Computed values

LDA run on Mg2PdBi(110) (P4/mmm), 4.6 Å thick film (remark: doubtful: it includes the strain energy of another functional's geometry) finished: surface energy = 0.84 J/m²
r2SCAN run on Sr3CaS4 (Cmmm), arsenic substituting for sulfur (next to 1 Ca and 5 Sr), 1 out of 16 finished: net spin moment of the cell = 1 μB, largest spin moment on one atom = 0.582 μB
r2SCAN+D3(BJ) run on HfZrS2Se2 (P2_1/m), sheet, 2 ML finished: calculated smallest direct gap = 1.083 eV
r2SCAN run on MgInF5 (C2/c) finished: calculated widest gap near the Fermi level = 5.598 eV, calculated gap between filled and empty levels = 5.598 eV
r2SCAN run on TiCu2Al (P2/m), neutral copper monovacancy (next to 4 Al, 6 Cu and 2 Ti), 36-atom cell, μi = μi(pure element) finished: formation energy = 0.56 eV
optB86b-vdW run on MgCuP(10-10) (P-62m), 21.7 Å thick film finished: calculated band gap = 0.00 eV
sX-LDA run on Cs2AgIrCl6(110) (Fm-3m), 10.7 Å thick film finished: ionization energy = 6.78 eV
HISS run on Au4AgSn(100) (C2/m), 9.6 Å thick film finished: work function = 4.86 eV
r2SCAN+rVV10 run on SrNi2Ge2 (I4/mmm) finished: density of states within about 0.2 eV of the Fermi level = 0.591 states/eV per atom
HSE06 run on NaCoNi2O6 (C2/m) finished: calculated widest gap near the Fermi level = 2.952 eV, calculated gap between filled and empty levels = 2.952 eV
r2SCAN run on La4PAsSb2 (P2/m), tellurium substituting for antimony (site 2 of 2), 1 out of 8 finished: density of states within about 0.4 eV of the Fermi level = 0.147 states/eV per atom
HSE06 run on MgSc2Fe(110) (P4/mmm), 4.4 Å thick film finished: work function = 3.30 eV
PET-OMat-S (machine-learned potential) run on Zn2Sn2AsSb3 (C2) finished: volume = 31.1 Å³ per atom
PET-OMat-S (machine-learned potential) run on In4Al3GaN2As6 (Cm) finished: bulk modulus = 66 GPa
HSE06 run on HfTiN2O (I4mm), V substituting for Ti, 1 in 5 (remark: doubtful) finished: calculated widest gap near the Fermi level = 1.941 eV
vdW-DF2 run on LaCoPoO6(11-20) (P312), 10.4 Å thick film (remark: doubtful: it includes the strain energy of another functional's geometry) finished: surface energy = 0.80 J/m²